Simulation summary

When the (101) surface of CaCu4Zn2 (space group I4/mmm) (3.9 Å film) is calculated with r²SCAN+D4 (remark: doubtful: the k-mesh, or the interpolation on it, may be too coarse), the DOS near EF (about ±0.2 eV) is 0.315 states/eV per atom.
We ran HSEsol on Hf2SnGeO8 (space group Pmmm) and found that its theoretical width of the largest electronic gap close to EF is 3.438 eV and its theoretical E_LUMO − E_HOMO is 3.438 eV.
When a neutral lanthanum vacancy in SrLaAsS (space group R3m) (supercell of 28 atoms) is calculated with DFT-HSE06 (remark: doubtful), the theoretical width of the largest electronic gap close to EF is 0.450 eV.
We ran r²SCAN+D3(BJ) on a ZrTiB4(11-20) slab (space group P6/mmm) (9.3-Å-thick slab) and found that its DOS near EF (about ±0.2 eV) is 0.433 states/eV per atom.
When magnesium-site zinc in MgLaYAg (space group P4mm) (on 1 of 8 sublattice sites) is calculated with DFT-r2SCAN, the ΔE_sub is -0.46 eV.
When the (100) surface of Zr2Pt2Ga (space group C2/c) (17.7 Å film) is calculated with DFT-r2SCAN, the surface formation energy is 1.96 J/m2.
When a neutral Nb vacancy (12-fold site) in Nb6FeAs2 (space group P31m) (27-atom cell, from the pure elements) is calculated with DFT-r2SCAN, the formation energy E_f is 2.22 eV.
When a neutral tungsten vacancy (next to 12 Co, 1 Nb and 3 Ta) in TaNbW2Co8 (space group P3m1) (supercell of 36 atoms) is calculated with DFT-PBEsol, the DOS near EF (about ±0.4 eV) is 1.437 states/eV per atom, the spin polarization near the Fermi level is -5.36 %, the net μ_spin per cell is 7.609 μ_B and the largest atomic spin magnetic moment is 0.536 μ_B.
When Al2AsSb (space group R-3m) is calculated with DFT-HSE06, the DOS near EF (about ±0.4 eV) is 0.314 states/eV per atom.
We ran optPBE-vdW on Se substituting for O in Sr4IrO6 (space group R-3c) (1 in 24) and found that its net μ_spin per cell is 4 μ_B and its largest atomic spin magnetic moment is 0.617 μ_B.
When oxygen-site fluorine in Ba2ScAsO6 (space group Fm-3m) (on 1 of 24 sublattice sites) is calculated with DFT-PBEsol (remark: doubtful), the ΔE_sub is -0.10 eV.
We ran DFT-r2SCAN on magnesium-site indium in MgZr3Ti2 (space group P4/mmm) (on 1 of 4 sublattice sites) and found that its DOS near EF (about ±0.4 eV) is 1.060 states/eV per atom.